Q: What does TASK give for an O-vacancy–S complex near the interface of SiO$_2$ on the basal polar faces of 4H-SiC (0.9 Å into the amorphous SiO2 from interface 1, the Si face, (0001), of 4H-SiC against SiO2) (remark: one site in one model; one charge is only metastable; its rebonding leaves an atom further out short of a bond; the same calculation in HSE06 missed its lab check)?
A: The (+2/+1) charge transition level above the VBM of 4H-SiC is -0.95 eV.